monoclinic Ca4TeSIBr (No. 10); hybrid DFT (HSE06); DOS within ~0.4 eV of EF: 0.427 states/eV per atom; shear modulus (VRH average): 17.86 GPa; VRH Young's modulus: 44.52 GPa; frequency of the highest optical mode at Γ in the computed cell: 260.8 cm^-1; energy of mixing ΔE_mix (reference states: Ca4TeSI2 and Ca4TeSBr2, both in space group P2/m): 18.33 meV/atom; νH: 0.247
tetragonal SnGe2SiTe8 (No. 81); HISS (remark: doubtful: it relaxed to a cell whose proportions differ from the given one's by over 8%); cell volume per atom: 36.1 Å³ per atom
tetragonal LuZrZnCd (No. 139); hybrid DFT (HSE06); lowest zone-center optical phonon frequency (negative if imaginary): 78.98 cm^-1
cubic CaIn2O4 (No. 227); HSE06+BSE; n(589 nm) with excitonic effects: 2.050